crystal & space group & system & functional & remark & result & measured \\
\hline
BiNbO₄ & I4₁/a, tetragonal & - & HSE & - & calculated largest eigenvalue gap in the neighborhood of the Fermi level 4.039 eV; calculated E_LUMO − E_HOMO 4.039 eV & BiNbO4 (phase not stated): band gap = 3.5 eV \\
chalcopyrite CuAlSe2 & I-42d & C substituting for Se, 12.5% C & HSE & - & calculated largest eigenvalue gap in the neighborhood of the Fermi level 1.754 eV; calculated E_LUMO − E_HOMO 0.264 eV; total spin moment ms of the cell 0.000 μB; maximum local spin moment 0.000 μB & undoped CuAlSe2 (chalcopyrite, I-42d): band gap = 2.67 eV \\
VCrMnSi (110) & F4̄3m, cubic & 6.0 Å film & GGA-PBEsol & doubtful & magnetic moment per atom 0.61 μB/atom & - \\
Ga8Te5S3 & P3m1 & Se substituting for S (site 2 of 3), 1 in 9 & LDA & doubtful: it includes the strain energy of another functional's geometry & substitutional energy 0.15 eV & - \\
Mg₆Ga₅N & R3̄c, rhombohedral & - & GGA-PBEsol & - & D(E) averaged from about 0.4 eV below to about 0.4 eV above EF 0.279 states/eV per atom; Voigt–Reuss–Hill shear modulus 19.98 GPa; E_Hill 53.68 GPa; elastic stiffness c11 79.22 GPa; elastic stiffness c12 46.67 GPa; elastic stiffness c13 45.10 GPa & - \\
Mg₂Cd₃SeTe₄ & R3m, rhombohedral & - & HSE & - & unit cell dimension a 4.554 Å; lattice parameter c 55.56 Å; calculated density 4.869 g/cm³; average nearest-neighbor distance 2.749 Å; min. internuclear distance 2.569 Å & - \\
Y₈Sn₅Bi & I4̄, tetragonal & neutral missing Y atom (site 1 of 2), 28-atom cell & r²SCAN & - & average displacement of first-nearest-neighbor atoms away from the defect site -0.035 Å; maximum displacement of a host atom from its unrelaxed position 0.333 Å & - \\
KPrO₂ (112̄0) & R3̄m, rhombohedral & 3.6 Å film & HSE & - & ionisation energy 2.60 eV & - \\